| formula | symmetry | case | theory | K0 [GPa] | measured |
|---|---|---|---|---|---|
| Ni₂Au | #164 | - | EAM (force field) | 129 | - |
| Ca₆Mg₂CN | #123 | 1 + 1 superlattice | HSE | 41 | - |
| hcp Al | P63/mmc | - | GGA-PBEsol | 79 | Al (fcc, Fm-3m): bulk modulus = 76 GPa |
| PtAuAg₂ | #160 | - | MACE-MPA-0 (machine-learned potential) | 128 | - |
| RhAuIn₄ | #123 | - | PET-MAD-S 1.6 (machine-learned potential) | 80 | - |
| TiNbAl₂ | #123 | 2 + 2 superlattice | r²SCAN | 136 | - |
| HfZrCu₂SnSiP₂ | #25 | 1 + 1 superlattice | PET-MAD-S 1.6 (machine-learned potential) | 128 | - |
| MgMnMo₂O₈ | #3 | 1 + 1 superlattice | SevenNet-0 (machine-learned potential) | 116 | - |